We ran MS-B86bl on orthorhombic ordered InP₀.₅As₀.₅ (space group #31) and found that its formation energy is -0.22 eV/atom. We ran HSE06+BSE on orthorhombic CdB₂O₄ (space group #66) (uniaxially strained by +1.6% along [100], zero transverse strain) and found that its refractive index at 589 nm with excitons is 1.882. When cubic ZrRu₂Si (space group #225) (-3% strain applied along the [001] axis) is calculated with LC-ωPBE, the computed band gap is 4.80 eV. When BaSrW2O8 (space group I-4) is calculated with r2SCAN, the volume is 15.8 Å³/atom. We ran PET-MAD-S 1.6 (machine-learned potential) on TiTa2Si2 (space group P4/mbm) and found that its shear modulus (Hill average) is 127.6 GPa, its Young's modulus (Hill average) is 305.8 GPa, its elastic constant C11 is 337.9 GPa, its elastic constant C12 is 82.78 GPa, its elastic constant C13 is 86.69 GPa and its elastic constant C33 is 335.1 GPa. We ran HSE06 on cubic Nb₃Pd (space group #223) (constrained to the V₃Pd lattice) and found that its lowest optical phonon at the zone centre (negative if imaginary) is 90.82 cm⁻¹. We ran LDA on MgZnSe2 (space group I-42d) and found that its mean electronic relative permittivity is 5.950, its long-wavelength refractive index (mean over directions) is 2.439 and its birefringence (extraordinary less ordinary index) is 0.020. We ran rev-vdW-DF2 on cubic Ti₆In₂N (space group #225) and found that its volume is 16.1 Å³/atom. As measured, BaZrO3 (Pm-3m) has an electronic permittivity of 4. When tetragonal BaZrO₃ (space group #140) is calculated with AM05, the mean electronic relative permittivity is 4.909, the long-wavelength refractive index (mean over directions) is 2.216 and the birefringence (extraordinary less ordinary index) is 0.002. When trigonal Y₂Tl₂SSe₃ (space group #156) is calculated with r2SCAN, the static dielectric constant is 21.7. When tetragonal AgSc₃As₂Se₂ (space group #115) is calculated with SevenNet-l3i5 (machine-learned potential), the formation energy is -0.88 eV/atom. We ran r2SCAN+D3(BJ)-ATM on monoclinic Cs₄SiGeS₆ (space group #8) (remark: doubtful: it includes the strain energy of another functional's geometry) and found that its energy of mixing from Cs2SiS3 and Cs2GeS3 in the C2/m structure is 0.793 meV/atom. We ran HSE06+D3(BJ) on orthorhombic SiS₂ (applied [100]–[010] shear of +3.6%) and found that its computed smallest direct gap is 4.266 eV. When FrCs2ScF6 (space group I4/m) is calculated with r2SCAN+SOC, the volume is 22.4 Å³/atom. When triclinic AlSeCl₇ (space group #1) (at p = 6 GPa) is calculated with r2SCAN+D3(BJ), the computed band gap is 3.18 eV. When tetragonal Na₂CuPS₄ (space group #82) is calculated with SCAN+rVV10 (remark: doubtful), the hole mass (harmonic mean over directions) is 6.686 m_e.